[r²SCAN] 3R-CuRhO₂, temperature: 100: lattice thermal conductivity in its best direction at 100 K by the Boltzmann equation in r2SCAN = 403.80 W/(m K), mean lattice thermal conductivity with one isotope of each element at 100 K by the Boltzmann equation in r2SCAN = 466.16 W/(m K), share of the heat-carrying phonons' scattering that is by four-phonon collisions at 100 K by the Boltzmann equation in r2SCAN = 11.3 %, free path beyond which half of the heat is carried at 100 K by the Boltzmann equation in r2SCAN = 1848.9 nm, lattice thermal conductivity along a at 100 K by the Boltzmann equation in r2SCAN = 403.80 W/(m K), lattice thermal conductivity along b at 100 K by the Boltzmann equation in r2SCAN = 403.80 W/(m K)